DFT results

| Compound | System | Theory | Remark | Result |
|---|---|---|---|---|
| Ir(MeCp)(cod) adsorbed on Ir(211) precovered with 1.1 (MeCp) per nm² | 1.82 nm² cell, cod: 1,5-cyclooctadiene | r2SCAN+rVV10//rev-vdW-DF2 | the same calculation in rev-vdW-DF2 missed its lab check on clean surfaces; an adsorbate's ring lies on the surface, and has nearly left its metal | ΔE_ads (negative for stable adsorption) -4.35 eV |
| Pt(MeCp)Me3 adsorbed on fluorinated bixbyite In2O3(111), with 3.4 bridging F per nm² | coverage 0.56 per nm², intact | ωB97M-V//r2SCAN+rVV10 | not checked against measurements | binding energy to the surface (negative if bound) -1.24 eV |
| CoCp2 adsorbed on Co/Si-terminated CoSi(100) precovered with 14.1 Si per nm² | lateral cell area: 1.56 nm² | rev-vdW-DF2 | this method missed its lab check on clean surfaces | ΔE_ads (negative for stable adsorption) -1.23 eV; adsorption energy relative to that on the clean surface (positive = destabilized) 0.17 eV |
| BCl3 adsorbed on Co(0001) precovered with 1 ML H in fcc hollows | adsorbed without dissociation, 1.19/nm² | rev-vdW-DF2 | not checked against measurements | binding energy to the surface (negative if bound) -0.34 eV |
| NO on aminated monoclinic HfO2(001) bearing 3.8 nm⁻² bridging NH2 and 3.8 nm⁻² bridging OH | adsorbed without dissociation, 0.95/nm² | ωB97M-V//r2SCAN+rVV10 | not checked against measurements; the surface is metastable, as it has a lower form | binding energy to the surface (negative if bound) -0.31 eV |
| CO adsorbed on bare diamond(100), with symmetric dimers (2×1) | coverage 0.99 per nm², intact | RPBE-D3//r2SCAN+rVV10 | the same calculation in r2SCAN+rVV10 missed its lab check | binding energy to the surface (negative if bound) -1.25 eV |
| Ru(CH2CHCHCH2)(PhEt) adsorbed on Ru(0001) precovered with 7.5 NH per nm² | 1.59 nm² cell, PhEt: ethylbenzene | RPBE//rev-vdW-DF2 | the same calculation in rev-vdW-DF2 missed its lab check on clean surfaces; an adsorbate's ring lies on the surface, and has nearly left its metal; the layer has a lower arrangement that the search missed | ΔE_ads (negative for stable adsorption) 1.97 eV |
| ZnEt2 adsorbed on Ge(100)-(2×1), with one SH and one H on each dimer, and every SH on the same side of the row | adsorbed without dissociation, 0.78/nm² | HSE06-D3//r2SCAN+rVV10 | not checked against measurements; at best metastable, as a reacted form is lower in r2SCAN+rVV10 | binding energy to the surface (negative if bound) -0.73 eV |
| RuCp2 adsorbed on hydroxylated monoclinic ZrO2(001), with 7.5 bridging OH per nm² | adsorbed without dissociation, 0.93/nm² | RPBE-D3//r2SCAN+rVV10 | not checked against measurements | binding energy to the surface (negative if bound) -0.73 eV |
| O3 adsorbed on GaN(0001), with three Cl for every four top Ga atoms | coverage 0.95 per nm², intact | ωB97M-V//r2SCAN+rVV10 | not checked against measurements; distant slab atoms move, so it may depend on the cell's size; the slab has an unscreened polarization field; at best metastable, as a reacted form is lower in r2SCAN+rVV10 | binding energy to the surface (negative if bound) 0.09 eV |
| Sc(MeCp)3 adsorbed on Al/Sc-terminated Al3Sc(111) precovered with 2.0 (MeCp) per nm² | lateral cell area: 2.03 nm² | rev-vdW-DF2 | this method missed its lab check on clean surfaces; the surface itself rearranges | ΔE_ads (negative for stable adsorption) -1.03 eV; adsorption energy relative to that on the clean surface (positive = destabilized) 0.60 eV |
| Al(acac)(CH3)2 adsorbed on Al/Cu-terminated η2-CuAl(001) (axes b < c < a) | acac: acetylacetonate | r2SCAN+rVV10//rev-vdW-DF2 | the same calculation in rev-vdW-DF2 missed its lab check | ΔE_ads (negative for stable adsorption) -2.38 eV; ΔEf [Al(s), CH4(g), H2O(g), H2(g) reference] 2.99 eV |
| WCl5 on clean β-Ga2O3(010) | adsorbed without dissociation, 0.73/nm² | RPBE-D3//r2SCAN+rVV10 | not checked against measurements; the surface is metastable, as it has a lower form; at best metastable, as a reacted form is lower in r2SCAN+rVV10; a bond of the surface opens | binding energy to the surface (negative if bound) -3.17 eV |
| NO adsorbed on fluorinated wurtzite ZnO(10-10), with 11.9 F per nm² | coverage 0.75 per nm², intact | r2SCAN+rVV10 | not checked against measurements; the gap nearly closes, so it's sensitive to the cell and method; the surface is metastable, as it has a lower form | binding energy to the surface (negative if bound) -0.40 eV |
| HCOOH adsorbed on Mo(321) with an I precoverage of 5.4 nm⁻² | lateral cell area: 1.11 nm² | optB88-vdW//rev-vdW-DF2 | the same calculation in rev-vdW-DF2 missed its lab check on clean surfaces; the layer rearranges into a higher form than its reference, and a lower one may exist | ΔE_ads (negative for stable adsorption) -0.50 eV; adsorption energy relative to that on the clean surface (positive = destabilized) 1.26 eV |
| SiCl4/NiSi(111) adsorption system (Ni/Si-terminated, 7.8 Ni/nm² preadsorbed) | lateral cell area: 1.16 nm² | optB88-vdW//rev-vdW-DF2 | the same calculation in rev-vdW-DF2 missed its lab check on clean surfaces | ΔE_ads (negative for stable adsorption) -0.93 eV |